First-principles data

Crystal	Space group	Method	Result
MgZn6S6Se	R3m	r²SCAN	a 3.864 angstrom; lattice constant c 66.38 angstrom
orthorhombic YFe6Ga6	Immm	PBEsol	a 4.953 angstrom; unit-cell parameter b 8.358 angstrom; lattice constant c 8.525 angstrom